DFT results

Ca(OH)F [P2$_1$/m] by r²SCAN → formation energy -2.84 eV/atom
Rb$_2$UO$_4$ [I4/mmm] by r2SCAN, of the electrons alone, at long wavelengths → real part of the refractive index 1.902, birefringence Δn 0.235
RhSbTe [Pca2$_1$] by r²SCAN → static dielectric constant ε$_0$ 28.8
Mg$_6$IrGe$_2$H$_6$ [I4/mmm] by r²SCAN → resistivity ρ at 300 K 33.5 μΩ-cm